Simulation summary

formula & system & functional & remark & bond length Mo-O [Å] & shortest bond length Mo-Mo [Å] & longest bond length Mo-Mo [Å] & bond length Mo-F (to the adsorbate) [Å] \\
\hline
O(2×1)/Mo(110) with threefold-hollow adsorption at θ_O = 0.5 & surface Mo atom (bonded to O and 10 Mo, and to F of the adsorbate; 1.1 Å below the adsorbate-free surface's top heavy atom; one of 3 alike) beside intact adsorbed MoF6, at a coverage of 0.89/nm² & r2SCAN+rVV10 & partly dissociated, with a bond stretched by over 18%; at best metastable, as a reacted form is lower; a bond of the surface opens & 2.07 & 2.64 & 3.22 & 2.20 \\